{"compound": "2H-MoSe2", "space_group": "P63/mmc", "system": "interstitial C", "method": "r2SCAN+rVV10", "dNN(C–Se) at q = 0 [Å]": 1.83, "dNN(C–Se) at q = -1 [Å]": 1.85}
{"compound": "decomposition of the OH adsorbate to H and O adatoms on ruthenium (10-15)", "method": "RPBE//rev-vdW-DF2", "remark": "not checked against measurements", "reaction energy at infinite separation of the adsorbed species [eV]": -0.34}
{"compound": "amorphous In-Ga-Zn oxide (In:Ga:Zn = 5:1:6)", "system": "O atom (bonded to 1 In and 3 Zn; 3.24 Å from the defect) at interstitial H (charge -1; as a hydroxyl; nearest metals In at 2.5 Å, In at 2.6 Å, Zn at 2.6 Å, Zn at 2.7 Å and In at 2.9 Å)", "method": "DFT-r2SCAN", "remark": "such values missed their lab check; a learned potential made the glass; it may ionize in a larger cell; metals trap two of the electrons, and in HSE06 such forms are almost never as stable as charge +1; includes a lasting rearrangement of the glass; the sign means little, as η is near 1", "NQCC C_Q for ¹⁷O [MHz]": -1.84, "EFG asymmetry parameter η": 1}
{"compound": "gas-phase reaction SiMe3(nPr) → SiHMe3 + propene", "method": "PBE0-D3(BJ)", "remark": "not checked against measurements", "ΔH‡ (298 K), one step [kJ/mol]": 350.0, "single-step entropy of activation, ΔS‡, at 298 K and 1 bar [J/(mol K)]": -2}
{"compound": "product complex for the gas-phase silylation reaction RhCl(PF3)2 + Si2H6 → Rh(SiH3)(PF3)2 + SiH3Cl", "system": "spin-zero state", "method": "ωB97X-D3(BJ)", "entropy change from the isolated reactants at 298 K and 1 bar [J/(mol K)]": -173.2, "Rh–Si bond length (additional bond between the reactants) [Å]": 2.30, "Mayer bond order for the additional inter-reactant Rh-Si bond": 0.86, "Rh–H bond length (additional bond between the reactants) [Å]": 1.65, "Mayer bond order for the additional inter-reactant Rh-H bond": 0.56, "P–Si bond length (additional bond between the reactants) [Å]": 3.09}
{"compound": "TiOF → TiO + F (gas phase)", "method": "r2SCAN-D4//ωB97X-D3(BJ)", "remark": "not checked against measurements; an electronic state is unsure", "BDE(0 K) [eV]": 5.84}
{"compound": "IrCl2Br → IrCl2 + Br (gas phase)", "method": "PBE0-D3(BJ)//ωB97X-D3(BJ)", "remark": "not checked against measurements", "BDE(0 K) [eV]": 2.13}
{"compound": "gas-phase dissociative electron attachment e⁻ + ZrF3(NMe2) → ZrF3⁻ + NMe2", "method": "PBE0-D3(BJ)//ωB97X-D3(BJ)", "remark": "not checked against measurements", "thermochemical onset at 0 K [eV]": 2.86}
{"compound": "amorphous HfO2 with 6.7 OH per nm²", "system": "reaction O-H* + HfCp(NMe2)3 → O-Hf(C5H5)(NMe2)2* + HNMe2 (HfCp(NMe2)3 = (cyclopentadienyl)tris(dimethylamido)hafnium) at a full inhibitor layer of (dimethylamino)trimethylsilane (bound by SiMe3(NMe2) + H* → SiC3H9* + C2H7N; 2.5 per nm²), 1.19 nm² cell", "method": "ωB97M-V//r2SCAN+rVV10", "remark": "not checked against measurements; a surface atom is drawn up, over an unknown barrier; an unconfirmed saddle; one patch of a glass that a learned potential made", "ΔE‡ relative to the separated reactants [eV]": 1.06, "energy barrier with respect to the adsorbed state [eV]": 2.08, "ΔETS, inhibited minus uninhibited surface, each at its best site [eV]": 2.87}
{"compound": "pristine Mo(110)", "system": "reaction MoO2Cl2 → MoO2Cl* + Cl* at a full inhibitor layer of 1,2,4-triazole (bound by triazole → C2H3N3*; 2.6 per nm²), less one molecule per cell,, 1.54 nm² slab cell, gas phase at 10 Pa", "method": "transition-state theory on optB88-vdW//r2SCAN+rVV10", "remark": "not checked against measurements; an upper limit; with estimated vibrations", "log10 of the net rate per site in s⁻¹ at 250 °C, for this reaction in the absence of competing ones": 4.2, "log10 of the net rate per site in s⁻¹ at 400 °C, for this reaction in the absence of competing ones": 4.2, "log10 of the net rate per site in s⁻¹ at 550 °C, for this reaction in the absence of competing ones": 4.1}
{"compound": "gas-phase ion-pair formation e⁻ + GeMe3(SiMe3) → GeMe3⁻ + SiMe3⁺ + e⁻", "method": "r2SCAN-D4//ωB97X-D3(BJ)", "remark": "not checked against measurements", "thermochemical onset at 0 K [eV]": 8.19}
{"compound": "uncoated AlN(10-10) substrate", "system": "ordered monolayer of the thiol C8H18S (R-SH → RS* + H*, R = octyl, H* on a surface anion), areal density 2.59 nm⁻², 2-molecule supercell", "method": "rev-vdW-DF2", "remark": "this kind of calculation missed its lab check", "coating thickness t (highest atom of the surface before coating to highest atom of the monolayer, H ignored) [Å]": 6.9}